DFT results

Q: What does LDA+U give for the neutral point defect v_F (site 2 of 3) in a sheet of V2MgO2F8 (calculated in a cell of 26 atoms)?
A: The computed widest gap near the Fermi level is 2.283 eV and the computed gap between filled and empty levels is 0.061 eV.

Q: What does PET-OMat-S (machine-learned potential) give for the point defect W_Al in zinc-blende AlP (F-43m) (sublattice concentration 1/27)?
A: The substitution energy is 3.64 eV.